Simulation summary

r²SCAN+U gives tavorite iron fluorosulfate [C2/c] an E_above_hull of 0.0 meV/atom and a theoretical density of 3.42 g/cc. r²SCAN+rVV10 with HSE06 band edges gives the Au vacancy in Au₂(SeO₃)₂(SeO₄) [Cmc2₁] a number of singly occupied orbitals in the +1 charge state of 0.00 and a number of singly occupied orbitals in the -1 charge state of 2.